transition-state theory on r²SCAN+rVV10 predicts that the reaction O-H* + SiHCl3 → O-SiHCl2* + HCl on amorphous Al2O3 with 7.2 OH per nm² (1.11 nm² cell, gas at 10 Pa) (remark: this method missed its lab check on sticking probabilities; a lower path may exist; an adduct forms first, over the path's highest saddle; one patch of a glass that a learned potential made; other bonds change too; the slab has a lower form) has a log10 of the fraction of impinging molecules that react at 250 °C of -1.3.
transition-state theory on ωB97M-V//r²SCAN+rVV10 predicts that the reaction [C6H6N]* + Hf(OiPr)4 → OiPr* + [C6H6N]Hf(OiPr)3 (Hf(OiPr)4 = tetraisopropoxohafnium) at a full inhibitor layer of aniline (bound by aniline + OH* → C6H6N* + H2O; 4.2 per nm²), less one molecule per cell, on amorphous HfO2 film surface with an areal OH density of 6.7/nm² (at a gas pressure of 10 Pa, in a 1.19 nm² simulation cell) (remark: not checked against measurements; from a constrained structure, not a true saddle; one patch of a glass that a learned potential made; with estimated vibrations) has a log10 of the fraction of impinging molecules that react at 250 °C of -4.1.
transition-state theory on rev-vdW-DF2//r²SCAN+rVV10 predicts that the reaction Hf(NMe2)4 → C8H23HfN4* + H* (by C-H scission; Hf(NMe2)4 = tetrakis(dimethylamido)hafnium) at a full inhibitor layer of FC6H4NH2 (bound by FC6H4NH2 → C6H5NF* + ½ H2; 2.7 per nm²) on clean W(110) (at a gas pressure of 10 Pa, in a 1.48 nm² simulation cell) (remark: not checked against measurements; other bonds change too; with estimated vibrations) has a log10 of the fraction of impinging molecules that react at 250 °C of 0.0.
transition-state theory on r²SCAN+rVV10 gives the reaction [C4H12NSi]* + Ru(cymene)(chd) → [C4H12NSi]Ru(cymene)* + chd (Ru(cymene)(chd) = (1,3-cyclohexadiene)(p-cymene)ruthenium) at a full inhibitor layer of bis(dimethylamino)dimethylsilane (bound by SiMe2(NMe2)2 + H* → SiC4H12N* + C2H7N; 2.1 per nm²) on amorphous SiO2 film surface with an areal OH density of 4.1/nm² (at a gas pressure of 10 Pa, in a 1.45 nm² simulation cell) (remark: not checked against measurements; no saddle was found; one patch of a glass that a learned potential made; the products lie above the transition state; the slab has a lower form; with estimated vibrations) a log10 of the fraction of impinging molecules that react at 250 °C of -27.8.
transition-state theory on rev-vdW-DF2//r²SCAN+rVV10 gives the reaction MoO2Cl2 → MoO2Cl* + Cl* at a full inhibitor layer of tris(dimethylamino)(methyl)silane (bound by SiMe(NMe2)3 → SiC5H15N2* + C2H6N*; 1.3 per nm²), less one molecule per cell, on clean Mo(110) (at a gas pressure of 10 Pa, in a 1.54 nm² simulation cell) (remark: not checked against measurements; an upper limit; with estimated vibrations) a log10 of the fraction of impinging molecules that react at 400 °C of 0.0.
transition-state theory on r²SCAN+rVV10 predicts that the reaction Ru(tmm)(CO)3 → Ru(tmm)(CO)2* + CO* (Ru(tmm)(CO)3 = tricarbonyl(trimethylenemethane)ruthenium) at a full inhibitor layer of octylphosphonic acid (bound by OctPO3H2 → PC8H18O3* + ½ H2; 5.0 per nm²), less one molecule per cell, on pristine (100) surface of TiN (at a gas pressure of 10 Pa, in a 1.78 nm² simulation cell) (remark: not checked against measurements; from a constrained structure, not a true saddle; with estimated vibrations) has a log10 of the fraction of impinging molecules that react at 250 °C of -35.0.
transition-state theory on rev-vdW-DF2//r²SCAN+rVV10 predicts that the reaction TiCl4 → TiCl4* (between the inhibitors) at a full inhibitor layer of bis(dimethylamino)dimethylsilane (bound by SiMe2(NMe2)2 → SiC6H17N2* + ½ H2; 1.9 per nm²) on clean Ru(0001) (at a gas pressure of 10 Pa, in a 1.57 nm² simulation cell) (remark: not checked against measurements; from a constrained structure, not a true saddle; the inhibitors move aside, over an unknown barrier; the top may be a constrained point on the way into the layer; with estimated vibrations) has a log10 of the fraction of impinging molecules that react at 250 °C of -1.1.
transition-state theory on HSE06-D3(BJ)//r²SCAN+rVV10 predicts that the reaction Mo(PhEt)2 → Mo(PhEt)* + PhEt (Mo(PhEt)2 = bis(ethylbenzene)molybdenum) on 4H-SiC(0001) with 1 ML of OH (one atop each surface Si) (at a gas pressure of 10 Pa, in a 0.98 nm² simulation cell) (remark: r2SCAN+rVV10 missed its lab check on sticking probabilities; a lower path may exist; crowded by its periodic images; on the hexagonally stacked one of this polytype's two terraces; the path was followed in a higher electronic state; the saddle covers only part of the step; the saddle may be that of another motion) has a log10 of the fraction of impinging molecules that react at 250 °C of -19.2.
transition-state theory on HSE06-D3(BJ)//r²SCAN+rVV10 predicts that the reaction Ru(PhEt)(Et-chd) → Ru(PhEt)* + Et-chd (Ru(PhEt)(Et-chd) = (1-ethyl-1,4-cyclohexadiene)(ethylbenzene)ruthenium) on a-WO3 with 4.1 OH/nm² (W native oxide model) (at a gas pressure of 10 Pa, in a 1.46 nm² simulation cell) (remark: r2SCAN+rVV10 missed its lab check on sticking probabilities; a lower path may exist; an upper limit; from a constrained structure, not a true saddle; its electronic state is in doubt; one patch of a glass that a learned potential made; with estimated vibrations) has a log10 of the fraction of impinging molecules that react at 250 °C of -7.3.
transition-state theory on r²SCAN+rVV10 gives the reaction RuO4 → RuO3* + O* at a full inhibitor layer of butanethiol (bound by BuSH → C4H9S* + ½ H2; 6.1 per nm²) on clean Cu(111) (at a gas pressure of 10 Pa, in a 1.48 nm² simulation cell) (remark: not checked against measurements; from a constrained structure, not a true saddle; the inhibitors move aside, over an unknown barrier; the top may be a constrained point on the way into the layer; the top of the way in, as none of the reaction's own was located; with estimated vibrations) a log10 of the fraction of impinging molecules that react at 250 °C of -6.6.
transition-state theory on optB88-vdW//r²SCAN+rVV10 predicts that the reaction [C5H7O2]* + Ru(C6H6)(chd) → [C5H7O2]Ru(C6H6)* + chd (Ru(C6H6)(chd) = (benzene)(1,3-cyclohexadiene)ruthenium) at a full inhibitor layer of acetylacetone (enol) (bound by Hacac + NH2* → C5H7O2* + NH3; 3.4 per nm²) on amorphous Si3N4 film surface with NH2 and NH site densities of 4.3 and 4.3 nm⁻², respectively (at a gas pressure of 10 Pa, in a 1.16 nm² simulation cell) (remark: not checked against measurements; from a constrained structure, not a true saddle; its edge-sharing tetrahedra may be unusually reactive; one patch of a glass that a learned potential made; the products lie above the transition state; the slab has a lower form; with estimated vibrations) has a log10 of the fraction of impinging molecules that react at 250 °C of -24.6.
transition-state theory on HSE06-D3(BJ)//r²SCAN+rVV10 gives the reaction Ru(tmm)(CO)3 → Ru(tmm)(CO)2* + CO (Ru(tmm)(CO)3 = tricarbonyl(trimethylenemethane)ruthenium) at a full inhibitor layer of acetic acid (bound by AcOH + OH* → C2H3O2* + H2O; 4.1 per nm²) on amorphous MoO3 with 4.1 OH per nm² (a model of molybdenum's native oxide) (1.46 nm² cell, gas at 10 Pa) (remark: not checked against measurements; from a constrained structure, not a true saddle; one patch of a glass that a learned potential made; the reference layer relaxed to a lower form; with estimated vibrations) a log10 of the fraction of impinging molecules that react at 250 °C of -15.2.